Simulation summary

Calculations on ZnSc2Se4 spinel (carriers: electrons, level: amset, length: 16, thickness: 5, oxide: 1, gates: 2, supply: 0.7, off: -8) with DEVSIM, from AMSET on r2SCAN's bands (remark: with a gap too narrow to bar tunnelling) yield an I_on (n-type FET) of 938 μA/μm.